Simulation summary

As substituting for Si at the Σ9 (221)[1-10] symmetric tilt grain boundary in fluorite CoSi2 (substituting on the most open Si site, one solute atom per 1.27 nm²) was studied in DFT (r2SCAN) (remark: not checked against measurements), where its segregation energy E_seg (zero: solute substituting in bulk CoSi₂, negative: bound) equals -0.17 eV.